Computed values

When CuAuIn₄ [P4/mmm, No. 123] is calculated with WC (remark: doubtful: it includes the strain energy of another functional's geometry), the formation energy referenced to the Fm3̄m phases of AuIn₂ and CuIn₂ is -1.747 meV atom⁻¹.